Calculations on gaseous Co(PF3)3 (name: tris(trifluorophosphine)cobalt) with ωB97M-V//ωB97X-D3(BJ) yield a Co 3d weight in the excess-electron MO of the relaxed anion of 75 %, a P 3p weight in the excess-electron MO of the relaxed anion of 12 %, a P 3s weight in the excess-electron MO of the relaxed anion of 4 %, an added-electron orbital character not attributable to occupied free-atom shells (geometry-optimized anion) of 5 % and an RMS orbital radius of the additional electron in the relaxed negative ion of 1.3 Å.
With ωB97M-V//ωB97X-D3(BJ), we obtain for gaseous CoCl2(NMe3) (name: dichloro(trimethylamine)cobalt) a Co 3d weight in the excess-electron MO of the relaxed anion of 82 %, a Co 4s weight in the excess-electron MO of the relaxed anion of 11 % and an RMS orbital radius of the additional electron in the relaxed negative ion of 1.1 Å.
Calculations on gaseous CoBr2 (name: cobalt dibromide) with ωB97M-V//ωB97X-D3(BJ) yield a Co 3d weight in the excess-electron MO of the relaxed anion of 95 %, a Br 4p weight in the excess-electron MO of the relaxed anion of 4 % and an RMS orbital radius of the additional electron in the relaxed negative ion of 0.9 Å.